Simulation summary

At the mBEEF level, the (1 0 1) face of YNi₂Cu₄ in I4/mmm (11.3 Å thin film) shows an electron work function of 4.58 eV.
At the optB86b-vdW level, Au2Cu3InSn6 in R-3 shows a density of states N(E) averaged over approximately E_F ± 0.4 eV of 0.389 states/eV per atom.
At the DFT-HSE06 level, the (1 1 0) face of Ga₂NP in Pmc2₁ (6.1 Å thin film) shows an ionization potential (IP) of 6.04 eV.
According to DFT-HSE06, a Ru(Ga) center in chalcopyrite AGS (1/10 substitution) has a cell parameter a of 5.718 angstrom, a length of lattice vector c of 10.64 angstrom, an average distance from the dopant site to its 4 nearest neighbors of 2.281 angstrom and a relative variation of the volume per atom of -0.142 %.
At the HISS level, TiVO3 in R32 (remark: not the ground state) shows a largest local magnetic moment (spin contribution) of 1.942 μB.
According to DFT-PBEsol, a Ti(Mo) center in NbMoCN in P6̄m2 (1/8 substitution) has a substitutional energy of -1.34 eV.
According to DFT-r2SCAN, Bi substituting for Se in CdHg3Se4 in I-42m (1 in 16) (remark: doubtful: the moment doesn't fit the electron count, so bands are partly filled on this k-mesh) has a net spin magnetic moment per cell of 0.750 μB and a largest local magnetic moment (spin contribution) of 0.206 μB.
At the DFT (LDA) level, Mg₁₂InSn₃ in P4/mmm shows a density of states N(E) averaged over approximately E_F ± 0.4 eV of 0.361 states/eV per atom.
According to DFT-r2SCAN, ZrRuRhGa in F4̄3m has a cell parameter a of 6.264 angstrom, a crystal density of 9.860 g cm⁻³, a ⟨d_NN⟩ of 2.713 angstrom and a shortest interatomic distance of 2.713 angstrom.
At the DFT-HSE06 level, the (112̄0) face of MgTi₃O₆ in R3̄ (7.7 Å thin film) shows a calculated minimum direct energy gap of 1.014 eV.
According to DFT-PBEsol, V₂Pt₃Pd in Cmmm has a density of states N(E) averaged over approximately E_F ± 0.2 eV of 1.168 states/eV per atom, a G_VRH of 128.0 GPa, a VRH Young's modulus of 330.0 GPa, a polycrystalline Poisson's ratio ν (Hill average) of 0.289, a speed of sound (longitudinal, polycrystalline) of 5.265 km/s and a v_t (polycrystal) of 2.868 km/s.
According to DFT-r2SCAN, a Mg(Li) center in LiScTi₂O₆ in Pmc2₁ (1/4 substitution) has a calculated max. energy gap near E_F of 3.586 eV and a calculated ε(lowest unoccupied) − ε(highest occupied) of 0.000 eV.
At the vdW-DF3-opt2 level, a Vac(V)⁰ center in Ta₂V₃W in R3̄m (24-atom supercell) shows a density of states N(E) averaged over approximately E_F ± 0.4 eV of 0.876 states/eV per atom.
According to DFT-HSE06, Sr₃Au₉Ag₂ in C2/m has a density of states N(E) averaged over approximately E_F ± 0.4 eV of 0.236 states/eV per atom.
According to r2SCAN+D3(BJ), Hf₂Ti₂Te₅SSe₂ in P1 has a calculated E_gap of 0.00 eV.
At the HSEsol level, a Sc(W) center (next to 6 S) in W₂Mo₂S₅Te₃ in P3m1 (1/6 substitution) (remark: doubtful) shows a net spin magnetic moment per cell of 0.000 μB and a largest local magnetic moment (spin contribution) of 0.001 μB.